Simulation summary

RPBE gives Mn migration along the N-terminated Cu(111)/TiN(111) coincidence interface (4:3 lattice match, 30° rotation, strains of -2.4% and -2.4% in TiN) (remark: the same calculation in r2SCAN missed its lab check; an idealized interface) an energy of substitutional Mn relative to the lowest-energy Mn configuration there of 0.00 eV and an energy of the Mn–vacancy pair on the Cu lattice sites above the Mn ground-state configuration there of 0.05 eV.